Simulation summary

## Hg2Cd2ZnTe5 (space group C2)
r2SCAN+rVV10 results
density: 6.65 g/cm³
energy above competing phases: 5 meV/atom
cohesive energy: 2.21 eV/atom

## Sc3As2S (space group C2/m)
r2SCAN+rVV10 results
density: 4.52 g/cm³
energy above competing phases: -3 meV/atom
cohesive energy: 5.46 eV/atom
states at Fermi level: 0.28 per eV per atom

## ZrTi2Sb (space group P42/mmc)
r2SCAN meta-GGA results
density: 6.61 g/cm³
energy above competing phases: 166 meV/atom
cohesive energy: 4.81 eV/atom
states at Fermi level: 1.11 per eV per atom

## SrCu2GeSe4 (space group Ama2)
r2SCAN+rVV10 results
density: 5.34 g/cm³
energy above competing phases: 13 meV/atom
cohesive energy: 3.94 eV/atom
lab value: density = 5.279 g/cm³ (orthorhombic, single crystal, from X-ray cell)